Relaxed structures from a DFT study of these cases:
- N on O's site with added H near the interface of amorphous Al2O3 on ZnO(11-20)
- N on O's site near the interface of amorphous Al2O3 on ZnO(11-20)

They can include metastable forms and reference structures, such as a clean host or a free molecule. Learned potentials proposed many of the starting structures, and made any amorphous part.

A periodic cell (Al50HNO138Zn64, charge +2), relaxed in r2SCAN:
254
Lattice="11.2082 0 0 0 10.4233 0 0 0 24.4161" pbc="T T T"
Zn 7.519 2.685 0.263
O 3.929 7.163 0.518
O 9.638 1.742 0.589
Zn 3.812 5.163 0.62
O 7.549 10.054 0.611
Zn 9.54 10.206 0.591
O 7.546 4.586 0.74
Zn 1.845 2.62 0.792
O 1.852 4.624 0.761
O 9.454 7.282 0.846
Zn 1.978 7.912 0.771
Zn 7.622 7.938 0.819
O 1.99 9.809 0.84
Zn 3.735 0.076 0.941
O 3.765 2.083 0.858
Zn 9.299 5.254 0.931
O 6.695 2.079 2.2
Zn 4.807 7.804 2.247
Zn 6.71 0.127 2.308
Zn 10.32 2.524 2.252
O 4.712 4.647 2.297
Zn 6.613 5.203 2.266
O 1.011 1.965 2.39
Zn 4.854 2.68 2.408
O 10.388 4.519 2.374
O 1.104 7.179 2.433
O 6.664 7.194 2.353
Zn 10.464 7.816 2.429
O 4.86 9.793 2.359
O 10.366 9.774 2.353
Zn 1.014 10.403 2.366
Zn 1.017 5.226 2.466
O 9.443 1.956 3.926
Zn 7.585 2.62 3.855
O 7.559 4.592 3.926
O 3.893 7.2 3.902
O 7.59 9.78 3.912
O 3.88 1.958 3.964
Zn 2.005 2.568 3.97
O 2.004 4.547 4.007
Zn 3.851 5.223 3.96
Zn 9.435 5.164 3.985
O 9.464 7.147 3.995
Zn 2.03 7.83 4.016
Zn 7.601 7.795 3.961
O 2.011 9.8 4.002
Zn 3.888 10.398 3.97
Zn 9.455 10.405 3.959
O 6.675 1.938 5.502
Zn 10.401 2.563 5.527
Zn 6.657 5.182 5.548
Zn 4.813 7.784 5.54
Zn 6.674 10.387 5.537
O 1.062 1.938 5.588
Zn 4.813 2.567 5.583
O 4.791 4.545 5.564
O 10.406 4.539 5.584
Zn 1.059 5.174 5.609
O 1.08 7.154 5.614
O 6.675 7.16 5.589
Zn 10.417 7.768 5.587
O 4.803 9.762 5.603
O 10.417 9.75 5.573
Zn 1.07 10.389 5.604
Zn 7.618 2.534 7.115
O 7.618 4.506 7.132
O 3.873 7.108 7.148
O 7.657 9.724 7.122
O 3.876 1.919 7.21
O 9.485 1.903 7.16
Zn 2.009 2.564 7.178
O 1.995 4.535 7.225
Zn 3.868 5.123 7.194
Zn 9.478 5.146 7.208
O 9.495 7.128 7.208
Zn 7.623 7.737 7.205
Zn 2.018 7.759 7.222
O 1.989 9.742 7.244
Zn 3.84 10.383 7.191
Zn 9.521 10.353 7.201
O 6.688 1.878 8.746
O 4.958 9.616 8.676
O 1.093 1.918 8.807
Zn 4.826 2.487 8.835
Zn 10.425 2.526 8.755
O 4.798 4.478 8.823
O 10.425 4.497 8.817
Zn 6.682 5.069 8.752
Zn 1.066 5.168 8.837
O 6.73 7.04 8.833
Zn 4.859 7.583 8.752
Zn 10.424 7.739 8.816
Zn 6.872 10.329 8.79
O 1.09 7.148 8.86
O 10.397 9.725 8.876
Zn 1.069 10.371 8.86
H 4.863 9.696 9.658
Zn 7.658 2.463 10.342
Zn 2.042 2.631 10.342
O 7.638 4.435 10.324
O 9.536 1.838 10.383
O 9.53 7.032 10.411
O 3.901 7.062 10.375
Zn 2.079 7.766 10.425
N 7.69 9.638 10.371
O 3.906 1.975 10.51
O 1.98 4.582 10.475
Zn 9.502 5.049 10.47
Zn 3.886 5.09 10.459
Zn 7.654 7.7 10.459
O 1.925 9.733 10.497
Zn 9.499 10.275 10.563
Zn 3.517 0.179 11.171
O 5.081 9.553 11.38
Zn 10.519 2.423 11.933
O 1.193 1.806 11.984
O 6.77 1.805 12.046
Zn 6.802 5.065 12.001
Zn 4.879 7.716 11.985
O 10.513 4.377 12.074
O 4.896 4.537 12.115
Zn 10.427 7.598 12.057
Zn 6.721 10.186 12.084
Zn 4.911 2.54 12.163
Zn 1.117 5.191 12.215
O 6.729 7.037 12.236
O 1.208 7.233 12.223
O 10.407 9.578 12.232
Zn 1.011 10.241 12.234
O 8.022 4.122 13.125
O 2.731 9.501 13.148
O 9.218 6.528 13.222
O 2.477 4.229 13.29
O 7.961 9.305 13.277
O 9.329 1.538 13.404
O 3.584 1.637 13.351
Al 7.771 2.438 13.412
Al 2.056 2.521 13.402
O 3.772 6.833 13.372
Al 2.324 7.818 13.524
Al 3.994 5.074 13.641
Al 7.826 7.558 13.579
Al 9.661 4.839 13.654
Al 9.562 9.958 13.928
Al 3.739 0.104 14.232
O 0.241 5.549 14.342
O 0.644 2.876 14.359
O 5.409 10.114 14.38
O 11.171 0.282 14.558
O 6.802 1.996 14.797
Al 10.429 1.978 14.826
O 4.907 4.177 14.846
O 9.963 8.372 14.832
O 1.402 8.166 15.046
O 9.554 3.699 15.067
Al 11.175 7.088 15.132
Al 6.775 0.254 15.33
O 7.525 7.357 15.334
Al 1.296 4.329 15.364
O 8.565 10.417 15.511
O 2.604 0.299 15.649
O 2.79 5.549 15.633
Al 1.007 9.863 15.707
Al 6.187 3.226 15.932
O 2.461 3.026 16.031
O 6.862 4.879 16.245
Al 3.803 4.141 16.289
O 4.973 7.728 16.309
Al 8.993 7.815 16.272
Al 6.32 6.556 16.427
O 10.178 1.82 16.586
O 10.326 6.686 16.622
Al 9.952 3.573 16.798
O 4.71 2.652 16.911
O 0.323 4.399 16.879
O 6.325 0.066 17.022
Al 3.188 1.573 16.951
Al 3.454 6.745 16.964
Al 9.461 0.207 17.091
O 11.145 9.768 17.191
O 7.311 2.761 17.328
O 4.537 5.37 17.478
Al 5.033 9.132 17.643
O 1.745 6.807 17.704
O 8.752 8.822 17.679
O 3.926 0.072 17.863
Al 7.423 4.593 17.914
Al 0.179 5.92 17.985
O 7.214 6.619 17.992
Al 7.012 1.271 18.199
O 9.187 4.456 18.153
O 3.887 7.893 18.405
O 2.134 1.583 18.468
O 8.668 0.76 18.607
O 2.788 4.146 18.904
Al 7.612 8.119 18.874
Al 11.112 9.045 18.855
Al 1.318 3.059 19.125
Al 4.503 4.525 19.07
O 10.696 7.319 19.116
Al 2.365 7.643 19.143
O 6.16 9.131 19.136
Al 2.833 0.131 19.23
O 6.26 4.187 19.225
O 1.639 9.236 19.303
O 10.854 2.4 19.352
O 0.39 4.762 19.407
Al 9.967 3.965 19.747
O 6.282 1.491 19.895
Al 9.677 1.275 20.087
O 10.387 9.964 20.181
O 8.642 2.794 20.32
Al 6.965 3.145 20.514
O 2.181 6.644 20.493
O 8.165 7.748 20.498
Al 5.737 10.275 20.451
Al 9.808 6.973 20.638
Al 2.324 4.808 20.695
O 3.929 10.305 20.669
O 4.191 4.742 20.811
O 1.747 3.048 20.896
O 9.477 5.247 20.909
O 6.876 4.391 21.805
O 11.031 7.654 21.768
O 6.644 9.663 21.842
O 1.378 0.161 22.03
O 10.129 1.178 21.973
Al 10.871 9.926 21.956
Al 5.287 5.089 22.128
O 5.455 6.85 22.149
Al 1.6 7.104 22.148
Al 7.1 7.793 22.116
Al 1.637 1.967 22.222
Al 3.137 10.116 22.348
O 1.827 5.283 22.382
Al 8.639 4.949 22.494
O 2.927 8.278 22.544
O 3.293 1.579 22.734
O 8.467 6.793 22.793
O 8.762 3.306 23.121
Al 10.104 2.266 23.374
Al 4.571 7.924 23.41
O 10.152 9.228 23.447
O 0.659 2.757 23.516
O 4.63 4.173 23.524
O 6.12 1.574 23.646
O 10.288 5.317 23.6
Al 10.211 7.369 23.555
O 4.508 9.813 23.59
Al 6.353 10.165 23.613
Al 4.547 2.397 23.684
Al 0.832 5.091 23.782
O 6.384 8.255 23.812
O 0.857 6.994 23.922

A periodic cell (Al50HNO138Zn64, charge +1, net moment 1 μB), relaxed in r2SCAN:
254
Lattice="11.2082 0 0 0 10.4233 0 0 0 24.4161" pbc="T T T"
Zn 7.527 2.706 0.257
O 3.93 7.168 0.517
O 9.645 1.744 0.59
Zn 3.812 5.169 0.629
O 7.552 10.064 0.606
Zn 9.54 10.211 0.601
O 7.538 4.62 0.693
Zn 1.847 2.626 0.792
O 1.852 4.631 0.765
Zn 1.984 7.925 0.784
Zn 7.621 7.95 0.839
O 1.983 9.826 0.796
Zn 3.728 0.085 0.94
O 3.767 2.09 0.851
O 9.456 7.294 0.851
Zn 9.29 5.264 0.951
O 6.703 2.091 2.187
Zn 6.621 5.208 2.247
Zn 6.711 0.138 2.309
Zn 10.322 2.527 2.255
O 4.714 4.654 2.293
Zn 4.81 7.809 2.258
O 4.862 9.798 2.334
Zn 1.013 10.407 2.342
O 1.013 1.97 2.382
Zn 4.865 2.69 2.4
O 10.389 4.523 2.375
O 1.107 7.183 2.43
O 6.663 7.204 2.36
Zn 10.464 7.822 2.443
O 10.367 9.776 2.351
Zn 1.015 5.232 2.476
Zn 7.589 2.624 3.85
O 3.88 1.965 3.943
O 9.445 1.96 3.923
O 7.561 4.595 3.916
O 3.887 7.202 3.902
O 7.592 9.785 3.898
Zn 3.878 10.405 3.94
Zn 2.004 2.57 3.967
O 2.005 4.548 4.006
Zn 3.852 5.227 3.956
Zn 9.434 5.165 3.995
O 9.464 7.145 4
Zn 2.025 7.836 4.023
Zn 7.601 7.801 3.972
O 2.005 9.804 3.975
Zn 9.455 10.407 3.963
O 6.681 1.946 5.499
Zn 10.395 2.556 5.533
Zn 6.665 5.186 5.542
Zn 4.817 7.785 5.538
O 4.817 9.758 5.537
Zn 6.682 10.39 5.529
O 1.056 1.937 5.575
Zn 4.819 2.58 5.555
O 10.405 4.533 5.59
O 4.796 4.557 5.557
Zn 1.056 5.171 5.611
O 1.071 7.147 5.612
O 6.678 7.161 5.598
Zn 10.406 7.77 5.601
O 10.393 9.748 5.581
Zn 1.046 10.386 5.577
Zn 7.627 2.54 7.11
O 7.618 4.513 7.136
O 7.612 9.727 7.144
Zn 3.857 10.369 7.121
O 3.874 1.926 7.165
O 9.485 1.893 7.165
Zn 2.009 2.555 7.163
O 2.009 4.528 7.216
Zn 9.482 5.137 7.217
Zn 3.872 5.158 7.18
O 3.884 7.133 7.163
O 9.481 7.117 7.22
Zn 7.61 7.746 7.222
Zn 2.018 7.76 7.214
O 1.994 9.735 7.185
Zn 9.482 10.337 7.225
O 6.692 1.909 8.746
O 4.802 9.723 8.714
O 1.105 1.9 8.802
Zn 4.839 2.532 8.755
Zn 10.428 2.49 8.765
O 4.808 4.5 8.8
O 10.432 4.465 8.821
Zn 1.074 5.127 8.832
Zn 6.688 5.095 8.751
Zn 4.846 7.739 8.758
Zn 10.434 7.728 8.813
Zn 1.056 10.344 8.793
Zn 6.698 10.356 8.76
O 1.099 7.106 8.851
O 6.699 7.063 8.858
O 10.419 9.703 8.86
Zn 2.085 2.564 10.339
O 7.646 4.416 10.321
N 7.666 9.588 10.273
Zn 3.82 10.389 10.285
O 9.528 1.807 10.397
O 3.956 1.918 10.428
Zn 7.659 2.428 10.351
Zn 3.897 5.083 10.424
O 9.565 6.998 10.428
O 3.932 7.057 10.39
Zn 2.087 7.717 10.408
O 2.02 9.686 10.386
O 2.009 4.533 10.468
Zn 9.521 5.015 10.475
Zn 7.695 7.652 10.47
Zn 9.478 10.223 10.551
H 5.884 9.354 10.752
O 5.212 9.475 11.468
Zn 10.543 2.37 11.926
O 1.222 1.788 11.985
Zn 6.807 5.023 11.988
Zn 4.889 7.571 12.022
Zn 10.47 7.619 12.044
O 6.764 1.81 12.105
Zn 4.858 2.469 12.103
O 10.54 4.336 12.08
O 4.899 4.493 12.1
Zn 1.197 10.21 12.103
Zn 1.14 5.159 12.188
O 1.245 7.199 12.226
O 10.522 9.598 12.216
O 6.755 6.993 12.269
Zn 6.563 10.31 12.607
O 8.048 4.137 13.134
O 9.279 6.523 13.232
O 8.05 9.262 13.219
O 2.791 9.441 13.17
O 2.478 4.215 13.306
O 9.339 1.526 13.423
O 3.61 1.673 13.425
Al 2.062 2.504 13.405
Al 7.8 2.463 13.442
O 3.786 6.779 13.421
Al 2.343 7.787 13.544
Al 4.016 5.016 13.625
Al 7.878 7.533 13.576
Al 9.703 4.828 13.653
Al 9.62 9.954 13.899
Al 3.738 0.105 14.206
O 0.66 2.86 14.378
O 0.253 5.527 14.358
O 5.472 10.171 14.361
O 11.174 0.282 14.605
O 6.836 2.02 14.837
Al 10.444 1.967 14.845
O 9.989 8.376 14.836
O 4.91 4.177 14.877
O 9.562 3.688 15.072
Al 11.178 7.071 15.129
O 1.412 8.14 15.062
O 7.541 7.361 15.333
Al 6.804 0.306 15.415
Al 1.301 4.316 15.383
O 8.565 10.396 15.522
O 2.631 0.274 15.656
O 2.772 5.533 15.684
Al 1.022 9.842 15.712
Al 6.187 3.244 15.958
O 2.458 3.015 16.071
Al 3.796 4.135 16.316
O 6.874 4.889 16.26
O 4.979 7.741 16.325
Al 9.009 7.835 16.265
Al 6.331 6.567 16.429
O 10.167 1.82 16.604
O 10.326 6.687 16.625
Al 9.946 3.573 16.808
O 4.715 2.645 16.929
O 0.317 4.394 16.894
Al 3.191 1.561 16.962
Al 3.448 6.733 16.981
O 6.314 0.089 17.067
Al 9.473 0.202 17.102
O 11.154 9.758 17.205
O 7.314 2.775 17.354
O 4.548 5.369 17.492
O 1.74 6.814 17.724
O 8.751 8.822 17.683
Al 5.026 9.119 17.68
O 3.918 0.058 17.881
Al 7.426 4.613 17.936
Al 0.172 5.92 17.995
O 7.206 6.624 18.006
Al 7.024 1.293 18.239
O 9.191 4.468 18.164
O 3.893 7.873 18.427
O 2.138 1.58 18.483
O 8.673 0.755 18.619
O 2.795 4.149 18.911
Al 7.617 8.122 18.883
Al 11.118 9.036 18.867
Al 1.322 3.063 19.131
Al 4.509 4.532 19.088
O 10.688 7.315 19.128
O 6.266 4.193 19.246
Al 2.367 7.64 19.161
O 6.162 9.13 19.154
Al 2.83 0.132 19.253
O 1.644 9.231 19.319
O 10.859 2.403 19.358
O 0.395 4.763 19.418
Al 9.971 3.969 19.761
O 6.285 1.498 19.921
Al 9.686 1.276 20.097
O 10.392 9.963 20.182
O 8.643 2.793 20.311
Al 6.974 3.155 20.542
O 2.182 6.641 20.506
O 8.167 7.754 20.503
Al 5.742 10.278 20.471
Al 2.324 4.808 20.711
Al 9.805 6.974 20.661
O 3.936 10.305 20.68
O 4.192 4.749 20.825
O 1.753 3.048 20.901
O 9.48 5.247 20.922
O 6.88 4.402 21.822
O 11.041 7.671 21.77
O 6.659 9.667 21.849
O 1.385 0.16 22.019
O 10.138 1.173 21.969
Al 10.878 9.919 21.959
Al 5.291 5.097 22.142
O 5.461 6.858 22.149
Al 7.107 7.799 22.129
Al 1.64 1.964 22.226
Al 1.603 7.109 22.161
O 1.821 5.285 22.392
Al 3.14 10.117 22.362
Al 8.654 4.953 22.526
O 2.934 8.28 22.543
O 3.298 1.579 22.731
O 8.487 6.808 22.785
O 8.783 3.301 23.103
Al 10.109 2.261 23.376
Al 4.579 7.929 23.418
O 0.664 2.746 23.517
O 4.624 4.178 23.524
O 10.155 9.235 23.45
O 6.122 1.582 23.63
O 10.29 5.331 23.611
Al 10.213 7.38 23.571
O 4.518 9.816 23.586
Al 6.36 10.173 23.62
Al 4.55 2.401 23.683
Al 0.831 5.111 23.798
O 6.391 8.255 23.817
O 0.861 7.007 23.925

A periodic cell (Al50HNO138Zn64, charge +1, net moment 1 μB), relaxed in r2SCAN:
254
Lattice="11.2082 0 0 0 10.4233 0 0 0 24.4161" pbc="T T T"
Zn 7.527 2.71 0.254
O 3.933 7.172 0.52
O 9.65 1.746 0.592
Zn 3.814 5.172 0.629
O 7.558 10.066 0.6
Zn 9.547 10.213 0.598
O 7.542 4.622 0.696
Zn 1.851 2.628 0.793
O 1.856 4.632 0.767
Zn 1.987 7.927 0.782
Zn 7.626 7.95 0.832
O 1.988 9.829 0.795
Zn 3.733 0.087 0.937
O 3.77 2.092 0.853
Zn 9.295 5.264 0.949
O 9.46 7.294 0.851
O 6.707 2.094 2.186
Zn 6.625 5.212 2.247
Zn 6.717 0.142 2.299
Zn 10.327 2.53 2.254
O 4.718 4.659 2.295
Zn 4.816 7.813 2.258
O 4.869 9.801 2.332
O 10.375 9.777 2.346
Zn 1.021 10.41 2.341
O 1.018 1.972 2.385
Zn 4.869 2.695 2.399
O 10.395 4.526 2.376
O 1.115 7.186 2.432
O 6.669 7.207 2.358
Zn 10.472 7.823 2.439
Zn 1.021 5.235 2.477
Zn 7.595 2.629 3.845
O 3.887 1.969 3.943
O 9.45 1.962 3.923
O 7.569 4.599 3.916
O 3.898 7.208 3.906
O 7.604 9.788 3.886
Zn 3.887 10.41 3.938
Zn 2.011 2.572 3.967
O 2.012 4.55 4.007
Zn 3.858 5.233 3.958
Zn 9.442 5.168 3.995
O 9.474 7.147 4
Zn 2.036 7.838 4.023
Zn 7.611 7.804 3.964
O 2.016 9.806 3.972
Zn 9.467 10.41 3.957
O 6.687 1.954 5.499
Zn 10.405 2.558 5.53
Zn 6.668 5.192 5.537
Zn 4.825 7.794 5.546
O 4.827 9.768 5.535
Zn 6.688 10.4 5.503
O 1.063 1.939 5.576
Zn 4.822 2.587 5.557
O 10.414 4.534 5.59
O 4.801 4.565 5.561
Zn 1.067 5.171 5.613
O 1.088 7.148 5.616
O 6.687 7.167 5.592
Zn 10.425 7.769 5.595
O 10.412 9.747 5.57
Zn 1.063 10.387 5.576
Zn 7.637 2.562 7.101
O 7.624 4.534 7.138
O 7.644 9.724 7.105
Zn 3.861 10.375 7.127
O 3.876 1.932 7.162
O 9.486 1.895 7.161
Zn 2.009 2.556 7.17
O 2.018 4.529 7.218
Zn 9.497 5.135 7.219
Zn 3.881 5.167 7.189
O 3.911 7.142 7.178
O 9.497 7.114 7.216
Zn 7.631 7.745 7.203
Zn 2.041 7.755 7.219
O 2.004 9.731 7.183
Zn 9.512 10.341 7.211
O 6.7 1.925 8.737
O 4.842 9.739 8.691
Zn 6.693 10.398 8.659
O 1.093 1.892 8.799
Zn 4.829 2.53 8.762
Zn 10.42 2.473 8.773
O 10.436 4.448 8.823
O 4.82 4.503 8.802
Zn 1.084 5.117 8.839
Zn 6.687 5.104 8.751
Zn 10.463 7.719 8.8
Zn 4.854 7.769 8.793
Zn 1.088 10.335 8.808
O 1.119 7.098 8.852
O 6.726 7.093 8.861
O 10.43 9.695 8.854
N 7.607 9.536 10.219
Zn 2.096 2.536 10.336
O 7.649 4.431 10.32
O 9.483 1.754 10.391
O 3.958 1.904 10.419
Zn 7.628 2.444 10.371
Zn 3.901 5.083 10.432
O 3.939 7.044 10.386
O 9.604 6.989 10.422
Zn 2.108 7.723 10.412
O 2.059 9.69 10.385
Zn 3.932 10.332 10.378
O 2.014 4.512 10.466
Zn 9.533 5.001 10.478
Zn 7.731 7.549 10.482
Zn 9.489 10.186 10.524
H 6.66 9.485 10.683
O 5.191 9.495 11.551
Zn 10.52 2.344 11.916
O 1.201 1.783 11.976
Zn 6.79 5.016 12.001
Zn 4.894 7.672 12.014
O 6.756 1.804 12.109
Zn 4.847 2.447 12.099
O 10.538 4.313 12.074
O 4.895 4.474 12.096
Zn 10.487 7.603 12.057
Zn 1.197 10.202 12.087
Zn 1.14 5.146 12.178
O 6.772 6.983 12.245
O 1.245 7.186 12.224
O 10.494 9.592 12.185
Zn 6.446 10.296 12.685
O 8.047 4.126 13.124
O 9.276 6.514 13.219
O 8.029 9.272 13.193
O 2.723 9.446 13.206
O 2.471 4.214 13.309
O 9.33 1.518 13.42
O 3.591 1.668 13.422
Al 2.048 2.502 13.393
Al 7.788 2.454 13.441
O 3.791 6.782 13.399
Al 9.699 4.818 13.647
Al 4.015 5.021 13.611
Al 7.878 7.538 13.562
Al 2.338 7.772 13.551
Al 9.593 9.957 13.89
Al 3.708 0.101 14.211
O 0.655 2.852 14.379
O 0.239 5.52 14.351
O 5.43 10.18 14.45
O 11.154 0.27 14.595
O 6.831 2.022 14.843
Al 10.438 1.96 14.841
O 9.969 8.37 14.817
O 4.903 4.183 14.872
O 9.554 3.68 15.066
Al 11.16 7.064 15.123
O 1.395 8.123 15.069
O 7.531 7.361 15.32
Al 6.79 0.32 15.449
Al 1.296 4.314 15.379
O 8.548 10.388 15.523
O 2.604 0.281 15.665
O 2.764 5.538 15.681
Al 1.008 9.834 15.703
Al 6.178 3.248 15.958
O 2.448 3.022 16.08
Al 3.789 4.139 16.308
O 6.869 4.891 16.257
O 4.973 7.741 16.33
Al 8.995 7.841 16.257
Al 6.325 6.569 16.422
O 10.157 1.815 16.601
O 10.31 6.691 16.621
Al 9.936 3.571 16.803
O 4.708 2.647 16.925
O 0.304 4.398 16.885
Al 3.18 1.563 16.961
Al 3.44 6.733 16.981
O 6.319 0.096 17.102
Al 9.462 0.198 17.102
O 11.141 9.754 17.2
O 7.31 2.78 17.356
O 4.539 5.368 17.491
O 1.73 6.812 17.724
O 8.738 8.823 17.68
Al 5.019 9.117 17.686
O 3.91 0.057 17.878
Al 7.42 4.619 17.935
Al 0.162 5.92 17.988
O 7.201 6.623 18.001
O 9.185 4.468 18.161
Al 7.029 1.304 18.253
O 3.882 7.872 18.428
O 2.137 1.585 18.491
O 8.675 0.757 18.624
O 2.791 4.154 18.922
Al 7.61 8.118 18.883
Al 11.113 9.038 18.865
Al 1.319 3.068 19.135
Al 4.506 4.534 19.087
O 10.682 7.317 19.125
O 6.263 4.196 19.248
Al 2.356 7.638 19.16
O 6.151 9.117 19.165
Al 2.826 0.132 19.252
O 1.637 9.232 19.319
O 10.857 2.404 19.36
O 0.386 4.765 19.411
Al 9.966 3.97 19.757
O 6.283 1.5 19.931
Al 9.686 1.278 20.1
O 10.39 9.963 20.185
O 8.64 2.795 20.312
Al 6.972 3.16 20.545
O 2.179 6.641 20.509
O 8.165 7.751 20.503
Al 5.739 10.277 20.472
Al 2.33 4.809 20.716
Al 9.804 6.974 20.658
O 3.933 10.306 20.68
O 4.196 4.749 20.828
O 1.746 3.055 20.907
O 9.478 5.247 20.922
O 6.881 4.405 21.826
O 11.04 7.664 21.771
O 6.66 9.668 21.849
O 1.385 0.163 22.022
O 10.14 1.177 21.972
Al 10.879 9.923 21.959
Al 5.293 5.1 22.144
Al 7.107 7.8 22.128
Al 1.639 1.967 22.228
O 5.461 6.86 22.15
Al 1.604 7.109 22.163
O 1.83 5.287 22.398
Al 3.139 10.119 22.361
Al 8.654 4.955 22.525
O 2.933 8.282 22.546
O 3.298 1.583 22.733
O 8.485 6.809 22.789
O 8.783 3.304 23.106
Al 10.111 2.266 23.378
Al 4.579 7.932 23.418
O 10.158 9.235 23.449
O 0.666 2.751 23.521
O 4.627 4.181 23.528
O 6.123 1.584 23.631
O 10.293 5.33 23.61
Al 10.215 7.38 23.568
O 4.519 9.819 23.584
Al 6.363 10.175 23.617
Al 4.551 2.404 23.683
Al 0.834 5.109 23.799
O 6.39 8.258 23.817
O 0.862 7.008 23.928
